compound; space group; case; theory; result; measured
InGaAl₃Sb₅(0 1 0) surface; Cm; d_slab = 8.8 Å; HSE03; EA 3.90 eV; -
hexagonal Gd2O3; P-3m1; -; DFT (r2SCAN); calculated band gap 4.15 eV; Gd2O3 (Ia-3): band gap = 5.2 eV